Formula; Space group; System; Method; Remark; Result
WSi2; I4/mmm; free-standing 0.8 nm diameter [100] nanowire, 12 atoms per repeat, as W4Si8; RPBE on rescaled r²SCAN geometries; not checked against measurements; "energy ΔE above the bulk crystalline phase (T = 0 K) 1.027 eV atom⁻¹; excess energy per unit nominal surface area at 0 K 2.40 J m-2"
YAl3N4; Cm, monoclinic; nickel atom occupying an aluminum lattice site (Ni(Al)), chemically ordered alloy, host site 2a with 4-fold N coordination, d_avg = 1.96 Å, in the growth limit that most favors the defect, μ_Ni = 0 eV and μ_Al = -2.23 eV vs. the elements; r²SCAN with HSE06 band edges; "the host itself is unstable; the chemical potentials are unsure; not checked against measurements"; "formation energy at the VBM for charge state +3 0.11 eV; formation energy at the VBM for charge state +1 1.62 eV; formation energy at the VBM for charge state 0 2.33 eV; formation energy at the VBM for charge state -1 3.85 eV; formation energy at the VBM for charge state -2 6.64 eV; formation energy for E_F in the middle of the band gap 1.99 eV"